r2SCAN meta-GGA predicts that C on O's site next to interstitial Cu in α-quartz SiO2 (P3221) (charge -1) has a Bader atomic charge at a single Si site (distance to defect centre: 3.4 Å) of 3.14 e, a Bader atomic charge at a single Si site (distance to defect centre: 3.6 Å) of 3.14 e, a Bader atomic charge at a single O site (distance to defect centre: 3.8 Å) of -1.65 e, a 2-atom average of the O net atomic charge (Bader) at 4.2 Å from the defect center of -1.64 e, a Bader atomic charge at a single Si site (distance to defect centre: 4.3 Å) of 3.23 e and a Bader atomic charge at a single O site (distance to defect centre: 4.6 Å) of -1.64 e. ωB97M-V//ωB97X-D3(BJ) predicts that an intermediate of the gas-phase oxidative addition Ru(C2H5)Cp(CO) + CH4 → RuH(C2H5)(CH3)Cp(CO) (S = 0, new bonds formed and old bonds not yet broken) (remark: not checked against measurements) has a H_rel (298 K, separated reactants as zero) of 37.7 kJ mol⁻¹. HSE06 (partly with r²SCAN force constants) + T-matrix and Boltzmann transport predicts that As on the In site (As(In)) in IGZO (ZnInGaO4) (R3m) (modeled as ordered, q = +2 defects at 1E20/cm³, no phonon scattering by electrons or holes) (remark: the same calculation in r2SCAN missed its lab check on dopants that give free carriers; the defect's scattering is probably a little low; the real, disordered material conducts heat much less well) has an in-plane (⊥ c) lattice thermal conductivity at 300 K of 23.9 W/mK and a lattice thermal conductivity along the c axis at 300 K of 17.5 W/mK. r2SCAN meta-GGA gives an In dangling bond (backed by two As and one O) near the interface of HfO2 on In-terminated InAs(001) (0.3 Å into the InAs from interface 1, the upper cation-terminated (001) face of InAs against HfO2, total charge +1, reaction: In-H + H on an anion → bare In + H2) (remark: one path at one site in one model; not checked against measurements) a barrier for the forward reaction of 0.69 eV, an ETS − EFS of 0.14 eV and a total-energy change from initial to final state of 0.55 eV. HSE06 on r²SCAN geometries gives an O atom (bonded to 3 In at 2.10 to 2.16 Å) in amorphous In-Zn oxide (In:Zn = 2:1) (defect-free, quenched sample 1) (remark: such values missed their lab check; a learned potential made the glass) a ¹⁷O quadrupolar coupling constant C_Q of 3.63 MHz. PW6B95-D3(BJ)//ωB97X-D3(BJ) gives gaseous RuO(dmbd)(CO)2 (dmbd: 2,3-dimethylbutadiene) a singlet–triplet splitting E(T) − E(S) of 10.4 kJ mol⁻¹. r²SCAN+rVV10 gives an isolated Ti atom on a single MoS2 layer (remark: this method missed its lab check on metal adatoms; functionals disagree on its spin; one such structure, met by chance) a ΔE_ads relative to the free atom, after incorporation into or rearrangement of the surface of -3.065 eV. DFT (PBEsol) gives the band of the umbrella of SiH3 bonded to Ge (one mode per cell) at the reacting site after the step SiH3Cl(g) → SiH3* + Cl* (at neighbouring atoms of two dimers in one row (bare Ge and bare Ge)) on (001) face of silicon (2×1 structure, rest of the surface covered with H) (lateral cell size 2.4 nm²) (remark: the product may have lower forms) a vibrational frequency in the harmonic approximation of 798 cm-1. r²SCAN+rVV10 gives layered hexagonal (held flat) AlN with B on 4.17% of the cation sites (clamped to the wurtzite phase's (0001) plane at -2% biaxial strain, one quasi-random Al46B2N48 cell) (remark: not checked against measurements) an a-axis lattice parameter of 3.021 angstrom and a lattice parameter c of 4.644 angstrom. harmonic transition-state theory on rev-vdW-DF2 predicts that the CH3N_ads → CH3_ads + N_ads step on the Ru/Si-terminated surface of CsCl-type RuSi(110) (remark: this method missed its lab check on barriers) has a 200 °C forward rate constant, log10(k/s⁻¹) of -5.9, a 300 °C forward rate constant, log10(k/s⁻¹) of -2.5, a 400 °C forward rate constant, log10(k/s⁻¹) of -0.1 and a log10(k_rev/s⁻¹) at 300 °C, per site at unit coverages of 2.6. PBEsol ΔSCF on r²SCAN geometries gives C on the O site next to interstitial H (C(O)–H(i)) in monoclinic zirconium oxide (charge +1, on the O site with 3 Zr at 2.05 to 2.16 Å, atom: C with 1 H at 1.09 Å, 1 O at 1.50 Å and 3 Zr at 2.20 to 2.83 Å, part of the defect) (remark: such values missed their lab check; less sure, as charge may have moved towards the hole) a C 1s core-level binding energy shift relative to interstitial C in charge state +4 of -7.89 eV. TASK on r²SCAN geometries predicts that InGaZnO4 (R3m) with Sb on 25% of the In sites (3.1×10²¹ cm⁻³) (crystal with Ga and Zn in separate layers, periodic array of neutral dopants, at the undoped r2SCAN lattice, no spin-orbit coupling) (remark: not checked against measurements) has a calculated VBM-referenced mean energy of the in-gap impurity band (IB) of 1.73 eV, a calculated onset of the in-gap impurity band (VBM set to zero) of 1.00 eV, a calculated upper limit of the impurity-induced band of gap states above the valence band maximum (VBM) of 1.98 eV, an occupancy of the in-gap impurity band of 100 %, a degree of localisation on Sb of the impurity band in the gap of 33 % and a degree of localisation of the in-gap impurity band on the atoms neighbouring Sb of 57 %. TASK predicts that hafnium substituting for indium near the interface of amorphous HfO2 on amorphous In2O3 (3.0 Å deep in a-In2O3, measured from interface 1) (remark: one site in one model; shallow levels aren't counted; includes a wider rearrangement of the stack) has a stable defect charge at EF − EV = 0, with EV that of a-In2O3 of 3 e and a thermodynamically stable charge state for EF at the a-In2O3 CBM of 1 e. B2GP-PLYP-D3(BJ)//ωB97X-D3(BJ) gives the gas-phase electron-impact dissociative ionization C2F3Br + e⁻ → F⁺ + CF2CBr + 2e⁻ (parent molecule: bromotrifluoroethylene) (remark: this method's mean absolute error is over its lab check's limit) a 0 K thermochemical threshold energy of 22.31 eV. r2SCAN meta-GGA predicts that an O vacancy with added H near the interface of amorphous Al2O3 on amorphous InGaZn4O7 (0.7 Å into the amorphous Al2O3 from interface 1) (remark: one site in one model; includes a wider rearrangement of the stack; not checked against measurements) has an energy released on binding a free H atom, with the defect in charge state +1 both before and after of 3.66 eV. optB86b-vdW on r²SCAN geometries predicts that interstitial Co in Zr (P63/mmc) (remark: not checked against measurements) has an E_sol(Co) vs. bulk Co of 0.59 eV. PBE0-D3(BJ) on r²SCAN+rVV10 geometries predicts that the reaction Mg-O + H2O → Mg-OH + H-O of one molecule with one Mg-O bond in CaMgSi2O6 with an amorphous structure (reaction at the bond whose TS lies lowest of those examined) (remark: barely checked against measurements; a learned potential made the glass; probably about 0.2 eV too low, to judge by coupled cluster on molecules; the search is unsure in glasses with a metal; the molecule may have easier ways to react; the attacked bond doesn't fully break; includes the molecule's move from another atom, where it may react more easily) has an activation energy relative to the molecule's lowest-energy state next to the bond of 0.35 eV. transition-state theory on rev-vdW-DF2//r²SCAN+rVV10 predicts that the etch step (*Si)GeF3 + HF(g) → *SiH + GeF4(g) (HF breaking the last Ge-Si back bond; once the site has reacted with 2 HF) on Si0.5Ge0.5(100)-(2×1), with one H on each dimer atom (starting geometry around one Ge atom: Ge-F bonds of 1.72, 1.74 and 1.74 Å, Ge-Si bond of 2.39 Å, in a cell of 1.22 nm²) (remark: r2SCAN+rVV10 missed its lab check on barriers; a lower path may exist; one random arrangement of the alloy) has a log10(rate/s⁻¹) per free site, from the gas at 1 Torr and 25 °C of -23.3, a log10(rate/s⁻¹) per free site, from the gas at 1 Torr and 250 °C of -12.2, a log10(rate/s⁻¹) per free site, from the gas at 1 Torr and 600 °C of -6.2, a common logarithm of the elementary-step rate constant in s⁻¹ at 25 °C, referenced to the adsorbed state of -19.1, a common logarithm of the elementary-step rate constant in s⁻¹ at 250 °C, referenced to the adsorbed state of -5.7 and a common logarithm of the elementary-step rate constant in s⁻¹ at 600 °C, referenced to the adsorbed state of 1.4. PBE0-D3(BJ)//ωB97X-D3(BJ) predicts that dissociative electron attachment to gas-phase GeCl3 yielding Cl⁻ and GeCl2 (remark: not checked against measurements) has a 0 K thermochemical threshold energy of -1.49 eV. transition-state theory on ωB97M-V predicts that the gas-phase reaction Zr(nPr)4 → ZrH(nPr)3 + propene (remark: not checked against measurements; the saddle lies below the separated products) has a log10 k∞ (s⁻¹) at 200 °C of 1.6, a log10 k∞ (s⁻¹) at 300 °C of 3.5 and a log10 k∞ (s⁻¹) at 400 °C of 4.9. r2SCAN meta-GGA predicts that a free-standing 0.73 nm thick (110) film of Au (Fm-3m) (5 atomic layers, 300 K, current along [001]) (remark: not checked against measurements) has a ballistic conductance per width G/W at -0.2 eV relative to the Fermi level of 6.74 G₀/nm, a ballistic conductance per width G/W at -0.1 eV relative to the Fermi level of 6.95 G₀/nm, a ballistic conductance per width G/W at +0.1 eV relative to the Fermi level of 7.28 G₀/nm and a ballistic conductance per width G/W at +0.2 eV relative to the Fermi level of 7.44 G₀/nm. r²SCAN on r²SCAN+rVV10 geometries gives the reaction Si-O + H2O → Si-OH + H-O of one molecule with one Si-O bond in amorphous SiO2 with one OH group to six Si (modelled as Si36O75H6) (lowest found in a search over such bonds) (remark: barely checked against measurements; the glass is a bond-switching model; probably about 0.2 eV too low, to judge by coupled cluster on molecules) an energy of the transition state with respect to the separated reactants (free molecule and glass) of 0.48 eV. rev-vdW-DF2 gives SiH2Cl2 adsorbed on Mo(110) (remark: this method missed its lab check on binding energies; some starts fell apart, so it may be short-lived) an adsorption Gibbs free energy ΔG_ads(T, p) at T = 200 °C and p = 10 Pa, harmonic approximation of -1.36 eV, an adsorption Gibbs free energy ΔG_ads(T, p) at T = 300 °C and p = 10 Pa, harmonic approximation of -1.11 eV and an adsorption Gibbs free energy ΔG_ads(T, p) at T = 400 °C and p = 10 Pa, harmonic approximation of -0.86 eV. r²SCAN-D4//ωB97X-D3(BJ) gives the gas-phase dissociative ionization e⁻ + Si(OMe)3 → Si(OMe)2 + OCH3⁺ (rearranged) + 2 e⁻ (remark: not checked against measurements) a 0 K thermochemical threshold energy of 10.32 eV.